Formula & Symmetry & Case & Theory & Remark & Surface energy γ [J/m2] \\
\hline
Mg4AgGa5 (110) surface & P4/mmm & thickness t = 8.4 Å & vdW-DF2 & doubtful: it includes the strain energy of another functional's geometry & 0.3 \\